Calculated properties

ZrPdAg in P63/mmc, (11-20) surface, 9.4 Å film by r²SCAN → surface energy γ 1.47 J m-2
Sc3RhGaAl2Sn2 in Amm2, (010) surface, 6.0 Å film by SG4 (remark: doubtful: it includes the strain energy of another functional's geometry) → surface energy γ 1.27 J m-2